Computed values

A substitutional Al impurity at the As site in cubic Cu₃AsS₄ [P4̄3m] (1-in-4 replacement) was studied in SCAN+rVV10, where its density of states within about 0.4 eV of the Fermi level equals 0.428 states/eV per atom.

A neutral Pt-on-Se antisite (site 4 of 6) in Hf4PtSe6Te4 [P3m1] (45-atom cell) was studied in HSE06+D3(BJ) (remark: doubtful: the average over energy may be far from the value at the Fermi level itself, and can even change the other way), where its density of states within about 0.4 eV of the Fermi level equals 0.083 states/eV per atom.

W substituting for V in NbV2C [Cmcm] (1 in 12) was studied in DFT-PBEsol, where its density of states within about 0.4 eV of the Fermi level equals 0.494 states/eV per atom.

Within DFT-PBEsol, rhombohedral Ca₆Cu₁₄MgZn₂Ag [R3m] is found to have a density of states within about 0.4 eV of the Fermi level of 0.470 states/eV per atom and an energy of mixing from Ca3Cu7MgZn and Ca3Cu7ZnAg in the R-3m structure of -4.073 meV/atom.

Within DFT-r2SCAN, trigonal Ta₂NbFe₈Ga [P3m1] (remark: doubtful) is found to have a density of states within about 0.4 eV of the Fermi level of 0.832 states/eV per atom, a spin polarisation near the Fermi level of -0.42 % and a largest spin moment on one atom of 2.408 μB.

Within MVS, rhombohedral TaNb₄C₅ [R3̄m] is found to have a density of states within about 0.4 eV of the Fermi level of 0.337 states/eV per atom.

A substitutional In impurity at the Pd site (4-fold site) in orthorhombic La₂Pd₃IrSn₄ [C222] (1-in-9 replacement) was studied in DFT-r2SCAN, where its density of states within about 0.4 eV of the Fermi level equals 0.527 states/eV per atom.

A neutral F vacancy (site 3 of 5) in Pd2F5 [P-1] (28-atom cell) was studied in DFT-HSE06 (remark: doubtful: the result may owe much to the strain of another method's geometry), where its density of states within about 0.4 eV of the Fermi level equals 0.187 states/eV per atom.

Within DFT-HSE06, a neutral Co vacancy in orthorhombic LuCoH₃ [Cmcm] (30 atoms per supercell) is found to have a density of states within about 0.4 eV of the Fermi level of 0.072 states/eV per atom, a spin polarisation near the Fermi level of 46.16 %, a net spin moment of the cell of 7 μB and a largest spin moment on one atom of 1.466 μB.

Within DFT (LDA), cubic Ti₄P₃ [I4̄3d] is found to have a density of states within about 0.4 eV of the Fermi level of 0.712 states/eV per atom.

O substituting for C (next to 6 Hf) in Hf4Zr3C2N5 [I4mm] (25% O) was studied in DFT-r2SCAN, where its density of states within about 0.4 eV of the Fermi level equals 0.288 states/eV per atom.

A neutral Cu vacancy (5-fold site) in tetragonal Ba₂MgCu₃As₄ [P4̄m2] (30 atoms per supercell) was studied in r2SCAN+rVV10+SOC, where its density of states within about 0.4 eV of the Fermi level equals 0.275 states/eV per atom.

Within DFT-r2SCAN, CoCu2Al2 [I4/mmm] is found to have a density of states within about 0.4 eV of the Fermi level of 0.446 states/eV per atom, a spin polarisation near the Fermi level of -20.34 % and a largest spin moment on one atom of 1.849 μB.

Within optB88-vdW, RhNiSi2 [P4mm] is found to have a density of states within about 0.4 eV of the Fermi level of 0.382 states/eV per atom.

Ga substituting for Si (site 2 of 5) in Sn2Si5C6Ge [Cm] (20% Ga) was studied in DFT-PBEsol, where its density of states within about 0.4 eV of the Fermi level equals 0.156 states/eV per atom.

hexagonal Mg₃Ru₂Ga₃ [P6̄2m] was studied in HISS, where its density of states within about 0.4 eV of the Fermi level equals 0.357 states/eV per atom.